First-principles data

Compound & System & Method & Remark & Result \\
\hline
the gas-phase dissociative ionization e⁻ + InMe2(NEt2) → InMe2⁺ + NEt2 + 2 e⁻ & - & r²SCAN-D4//ωB97X-D3(BJ) & not checked against measurements & thermochemical threshold energy at 0 K 8.28 eV \\
an O vacancy with added 2 H near the interface of HfO2 on Si(001) & 0.3 Å into the amorphous HfO2 from interface 1, the upper (001) face of Si against HfO2 & HSE06 & one site in one model & net spin moment (charge state +1) 1 μB; largest Hirshfeld spin of one atom, on Si (charge state +1) 0.44 μB \\